compound	system	functional	remark	pseudocubic lattice parameter, shortest axis [angstrom]	median of the three pseudocubic lattice parameters [angstrom]	pseudocubic long-axis length [angstrom]
antipolar orthorhombic (Pbca) ZrO₂ doped with 6.25 cat.% Er, charge-compensated by oxygen vacancies on 1.56% of the O sites	epitaxial constraint: polar phase (111), biaxial strain -2%, orientation of lowest energy for this phase, 1 SQS, Zr₃₀Er₂O₆₃	r²SCAN	not checked against measurements	5.026	5.092	5.243